Simulation summary

When As substituting for N (site 1 of 4) in Hf4ZrCN4 [I4mm] (1 in 20) is calculated with HSE (remark: doubtful: it includes the strain energy of another functional's geometry), the substitution energy is 4.78 eV.
We ran optPBE-vdW on the (001) surface of Ag5In4 [P-1] (8.8 Å film) and found that its density of states within about 0.2 eV of the Fermi level is 0.416 states/eV per atom.
When Te4O9 [R-3] is calculated with HSE, the computed widest gap near the Fermi level is 3.572 eV and the computed gap between filled and empty levels is 3.572 eV.
When the indium orthophosphate(100) surface [I-4] (7.8 Å slab) is calculated with r²SCAN (remark: doubtful: it includes the strain energy of another functional's geometry), the surface energy is 0.37 J/m².
We ran HSE on an Al-on-Si substitution in BaSe3Si [C2/m] (substitution level 1/8) (remark: doubtful: it includes the strain energy of another functional's geometry) and found that its substitution energy is 0.42 eV.
We ran GGA-PBEsol on a Br-on-Te substitution (next to 6 Pb) in Pb2SSnTe2 [P3m1] (substitution level 1/8) (remark: doubtful) and found that its net spin moment of the cell is 0.482 μB and its largest spin moment on one atom is 0.021 μB.
When the Ni4Pd2Pt(11-20) surface [R3m] (6.6 Å slab) is calculated with r²SCAN, the density of states within about 0.2 eV of the Fermi level is 0.807 states/eV per atom, the spin polarisation near the Fermi level is -58.22 % and the largest spin moment on one atom is 1.177 μB.
We ran GGA-PBEsol on the (11-20) surface of CsInBiH [P3m1] (9.5 Å film) and found that its computed smallest direct gap is 1.133 eV.
We ran HSE on the (001) surface of Ni4Au2Si7 [C2/m] (22.4 Å film) and found that its computed band gap is 0.00 eV.
When the ordered Mg0.2Cd0.8Se(010) surface [Cm] (6.4 Å slab) is calculated with HSE, the ionization potential is 6.26 eV.
When CaIrO4 [C2/c] is calculated with GGA-PBEsol, the formation energy is -1.50 eV per atom.
We ran optB88-vdW on Ca2Ga3HfPt4 [P-4m2] and found that its density of states within about 0.4 eV of the Fermi level is 0.514 states/eV per atom.
We ran GGA-PBEsol on Co4Ga3Ta [I4/mmm] and found that its lowest optical phonon at the zone centre (negative if imaginary) is 146.1 cm⁻¹.
When a neutral C vacancy (next to 6 Ta) in V2HfTa2C5 [R3m] (40-atom cell, from the pure elements) is calculated with r2SCAN+SOC, the formation energy is 0.73 eV.
We ran GGA-PBEsol on TaWRu2Co4 [P4mm] and found that its density of states within about 0.4 eV of the Fermi level is 0.925 states/eV per atom.
We ran BLYP on the Al4GePt(101) surface [P4/mmm] (10.3 Å slab) (remark: doubtful) and found that its work function is 3.34 eV.